## ferroelectric orthorhombic HfO2, complex of hafnium-site tantalum and hafnium-site silicon, charge -2, spin 1/2, about C1 symmetry, nucleus: Hf with 7 O at 2.03 to 2.25 Å, 3.48 Å from the atom with the most spin
DD-PBE0 on HSE06 geometries results
remark: the electron may be partly the host's own
atomic spin population (Voronoi partitioning): 0.002 electrons